First-principles data

We ran MACE-MPA-0+D3(BJ) (machine-learned potential) on rhombohedral PbBi2ZrO6 (lead bismuth zirconium oxide) (R3) and found that its formation energy is -1.98 eV per atom.

When calcite-type gallium orthoborate is calculated with BLYP, the theoretical band gap is 3.69 eV.

When grattarolaite (Fe3PO7) (biaxially strained by +2.4% in the (0001) plane) is calculated with PBE (remark: not the ground state), the strain normal to the (0001) plane is -2.359 %.

We ran PBE+D3 on monoclinic HgZn5S4Se2 (Cm) (biaxially strained by +0.5% in the (001) plane) and found that its hole mass (harmonic mean over directions) is 0.403 m_e.

We ran r²SCAN+rVV10 on cubic intermetallic FeRu (Pm-3m) (remark: doubtful) and found that its formation energy is 0.09 eV per atom.

When B2 TiPd is calculated with PBE, the density of states within about 0.2 eV of the Fermi level is 1.558 states/eV per atom and the mean Fermi velocity is 3.549 10⁵ m/s.

When orthorhombic HfWO5 (hafnium tungsten oxide) (Pmn21) (uniaxially strained by -2.4% along [100]) is calculated with PBE, the longest distance from W to its first shell of neighbours is 2.174 Å and the mean transverse strain is 0.716 %.

When MgHgZn3S5 (R3m) is calculated with PET-MAD-S 1.6 (machine-learned potential) (remark: without LO-TO splitting), the highest zone-center phonon frequency is 394 cm⁻¹.